At the GFN1-xTB (tight binding) level, Rh on the Nb site in Nb3Se4 in P63/m (substitution level 1/12) shows a DOS near E_F (about ±0.4 eV) of 0.871 states/eV per atom.

At the DFT-HSE06 level, the (100) face of Y2SiS in I41/amd (11.2 Å thick) (remark: doubtful: it includes the strain energy of another functional's geometry) shows a surface energy γ of 0.77 J m-2.

At the HSEsol level, S on the N site in WTiN in I41md (substitution level 1/10) shows a DOS near E_F (about ±0.4 eV) of 0.372 states/eV per atom.

At the SCAN+rVV10 level, Se on the Mg site in magnesium acetylide in P42/mnm (substitution level 1/16) (remark: doubtful: it includes the strain energy of another functional's geometry) shows a substitutional energy of 5.07 eV.

According to DFT-r2SCAN, In substituting for Al (6-fold site) in Bi2Al4O9 in Pbam (1 in 8) has a computed largest gap near E_F of 3.443 eV and a computed energy gap between occupied and unoccupied states of 3.443 eV.

At the MACE-MPA-0 (machine-learned potential) level, ordered Ta0.5Nb1.5MnIn in I4/mmm shows an E_form of 0.00 eV per atom.

At the r2SCAN+rVV10 level, the (101) face of MnK2Cl4Br2 in I4/mmm (17.0 Å thick) (remark: doubtful: it includes the strain energy of another functional's geometry) shows a surface energy γ of 0.16 J m-2.

According to PBEsol+SOC, a 2D sheet of chromium(III) chloride has a net magnetization of 0.75 μB per atom.

According to BLYP, the (11-20) surface of Ba2Ga3Si in P-6m2 (4.3 Å film) has a DOS near E_F (about ±0.2 eV) of 0.786 states/eV per atom.

According to DFT-PBEsol, the (111) surface of PuRh3 in Pm-3m (6.8 Å film) has a computed VBM–CBM gap of 0.00 eV. Measurements on bulk PuRh3 (AuCu3 type, Pm-3m) find a band gap of 0 eV (metallic, no gap).

At the r2SCAN+SOC level, Si on the C site in Nb2CN in P-6m2 (substitution level 1/8) shows a DOS near E_F (about ±0.4 eV) of 0.391 states/eV per atom.

According to r2SCAN+D3(BJ), a sheet of TaPtSe2Te2 in Pm (2 layers) (remark: doubtful) has a work function Φ of 4.53 eV.

At the DFT-HSE06 level, the (100) face of Al5Ni2Zr in I4/mmm (6.0 Å thick) (remark: doubtful: it includes the strain energy of another functional's geometry) shows a surface energy γ of 1.89 J m-2.

At the DFT-PBEsol level, a neutral Cd antisite on the Zn site (site 1 of 2) in Zn5CdO6 in P31m (vs. pure elements, 36 atoms/cell) shows a defect formation enthalpy ΔH_f of 1.33 eV.

At the DFT (LDA) level, PtGaAl4 in I41/amd (remark: doubtful: it includes the strain energy of another functional's geometry) shows an E_form of -0.49 eV per atom.

At the DFT-r2SCAN level, Heusler InNi2Sc shows an a-axis lattice constant of 6.221 Å.

At the vdW-DF3-opt1 level, Pt3Au in P4/mmm shows a computed VBM–CBM gap of 0.00 eV.

At the OFR2 level, La12Ag2AuZn6Al3 in C2/m (remark: doubtful: it includes the strain energy of another functional's geometry) shows an E_form of -0.35 eV per atom.

At the DFT (LDA) level, the (110) face of Al5PtIr4 in P4/mmm (8.3 Å thick) shows a computed VBM–CBM gap of 0.00 eV.

At the DFT-HSE06 level, Bi on the Pt site in diplatinum silicide in I4/mmm (substitution level 1/32) shows a DOS near E_F (about ±0.4 eV) of 0.237 states/eV per atom.

At the rSCAN level, TaTiGe in P-62m shows a DOS near E_F (about ±0.4 eV) of 0.748 states/eV per atom.

At the DFT-r2SCAN level, Mg2Ca6Ba in P4/mmm shows a DOS near E_F (about ±0.4 eV) of 1.096 states/eV per atom.

At the BEEF-vdW level, NiCo4Rh2Ir in I4/mmm (remark: doubtful: it includes the strain energy of another functional's geometry) shows an E_form of 0.05 eV per atom.

At the HSE06+D3(BJ) level, a 2D sheet of SbSeO in C2 (N = 3 layers) shows a CBM depth below vacuum of 3.52 eV.

According to GW (G0W0 from PBE), the (11-20) face of AuRbCsCl in R3m (9.6 Å thick) (remark: doubtful) has a computed lowest direct bandgap of 5.354 eV.

According to r2SCAN+SOC, a neutral native Rb interstitial in HgRbCsF6 in P3m1 (27 atoms per supercell) (remark: doubtful: the average over energy may be far from the value at the Fermi level itself, and can even change the other way) has a DOS near E_F (about ±0.4 eV) of 0.560 states/eV per atom.

At the vdW-DF3-opt2 level, a neutral Te antisite on the Ir site in PdIrLa4Te2 in P2/m (32 atoms per supercell) shows a DOS near E_F (about ±0.4 eV) of 0.664 states/eV per atom.

At the DFT-HSE06 level, Ir on the Ti site in cubic titanium disulfide in Fd-3m (substitution level 1/16) shows a computed largest gap near E_F of 0.608 eV and a computed energy gap between occupied and unoccupied states of 0.000 eV. Experiment gives undoped TiS2 (1T, P-3m1) a band gap of 0.17 eV.

According to DFT-HSE06, Ag4ScY in Cmmm has a DOS near E_F (about ±0.4 eV) of 0.331 states/eV per atom.

According to DFT-PBEsol, Co on the Ir site (site 2 of 3) in NiIr2Sc3 in P-3m1 (substitution level 1/12) has a substitutional energy of 1.21 eV.

At the DFT-HSE06 level, Cu on the Cr site in CrFr2Se2 in Ibam (substitution level 1/6) shows a total magnetic moment per cell of 19 μ_B and a largest local spin magnetic moment μ_spin of 3.546 μ_B.

According to DFT-r2SCAN, Sc2Ni9Ga in P4/mmm has a DOS near E_F (about ±0.4 eV) of 0.613 states/eV per atom, a spin polarisation of the electronic states near the Fermi level of -53.94 % and a largest local spin magnetic moment μ_spin of 0.419 μ_B.